wurtzite aluminum nitride [P6_3mc, hexagonal], point defect Tc_Al, charge -1, spin 5/2, about C3v symmetry, nucleus: Al with 4 N at 1.84 to 1.91 Å, 3.12 Å from the atom with the most spin, mean of 6 alike / PBEsol on HSE06 geometries / ²⁷Al CQ -4.05 MHz / integrated spin magnetization in the atom's Voronoi volume 0.039 electrons